{"formula": "wurtzite ZnO", "measured": "formation enthalpy -348.28 kJ/mol (298.15 K)", "xc": "B3LYP", "formation energy [eV per atom]": -1.67}